First-principles data

GGA-PBEsol predicts that a neutral germanium monovacancy (site 1 of 2) in ZrTiGe4O12 (space group C2) (supercell of 36 atoms) has a total magnetic moment per cell of 2 Bohr magnetons and a largest atomic spin magnetic moment of 0.542 Bohr magnetons. GGA-PBEsol predicts that Li3Nb2VCo3Al3 (space group Cc) has a Hill-averaged shear modulus G_H of 86.65 GPa, an aggregate Young's modulus Y (VRH) of 214.6 GPa, a highest Γ-point phonon frequency of the simulation cell of 517.5 cm^-1, a Poisson's ratio ν_H in the Hill approximation of 0.238, a polycrystalline P-wave velocity of 6.725 km/s and a transverse wave speed c_T in a polycrystalline solid of 3.943 km/s. HSE predicts that the (101) surface of SrScAs (space group P4/nmm) (11.6 Å film) has a D(E) averaged from about 0.2 eV below to about 0.2 eV above E_F of 0.602 states/eV per atom. GGA-PBEsol predicts that the Hg4ZnSe2Te3(100) surface (space group Imm2) (slab thickness = 6.6 Å) has a valence band maximum below the vacuum level of 5.0 eV.